Compound  Symmetry  System  Theory  Remark  Aluminum-27 nuclear quadrupole coupling eQV_zz/h [MHz]
α-aluminum oxide  -  Moᵢ center, charge +1, spin 1/2, about Ci symmetry, nucleus: Al with 6 O at 1.84 to 1.98 Å, 3.69 Å from the atom with the most spin, mean of 2 alike  PBEsol on HSE06 geometries  the sign means little, as η is near 1  2.74
AlN (aluminum nitride)  -  Zr_Al-Hᵢ associate, charge -1, spin 1/2, about Cs symmetry, nucleus: Al with 4 N at 1.83 to 1.91 Å, 5.31 Å from the atom with the most spin  r2SCAN on HSE06 geometries  the sign means little, as η is near 1  -3.66
rutile TiO2  P42/mnm  Al on Ti's site next to interstitial H, charge -1, spin 1/2, about C1 symmetry, nucleus: Al with 6 O at 1.87 to 1.97 Å, part of the defect, 3.49 Å from the atom with the most spin  r2SCAN on HSE06 geometries  the sign means little, as η is near 1  3.14